At the DFT-LDA level, a 2D slab of Sb₃AsN₄ (remark: doubtful: it relaxed to a cell whose proportions differ from the given one's by over 8%) shows a mixing energy relative to isostructural AsN and SbN sheets of 2.828 meV per atom.